FeOsRhGe (iron osmium rhodium germanide) in F-43m was studied in DFT-PBEsol, where its bulk modulus equals 251 GPa.